| formula | symmetry | case | functional | result |
|---|---|---|---|---|
| rubidium potassium rhodium fluoride (Rb₂KRhF₆) | Fm-3m | mobile electrons | HSE06 + spin-orbit coupling | peak thermoelectric power factor per relaxation time at 300 K 16 ×10¹⁰ W/(m K² s); peak thermoelectric power factor per relaxation time at 600 K 19 ×10¹⁰ W/(m K² s); peak thermoelectric power factor per relaxation time at 900 K 17 ×10¹⁰ W/(m K² s) |
| strontium scandium oxide (Sr₂Sc₂O₅) | C2/m | - | DFT (r2SCAN) | band center of the strongest IR absorption 498 cm⁻¹; band strength A of the most intense IR absorption 1522 km/mol; sum of infrared (IR) band intensities 7540 km/mol; highest polar LO phonon frequency 719 cm⁻¹ |
| calcium gallium nitride (Ca₃GaN₃) | Cmcm | at 300 K | DFT (r2SCAN) | median mean free path of heat-carrying phonons 26 nm; median vg of heat-carrying phonons 3.3 km/s; thermal-conductivity-weighted median phonon lifetime 7.0 ps |
| Ba₃CoSb₂O₉ | P-3m1 | - | r2SCAN+U | mean vibrational wavenumber of the Ba sublattice 114 cm⁻¹; mean vibrational wavenumber of the Co sublattice 189 cm⁻¹; mean vibrational wavenumber of the Sb sublattice 236 cm⁻¹; mean vibrational wavenumber of the O sublattice 378 cm⁻¹ |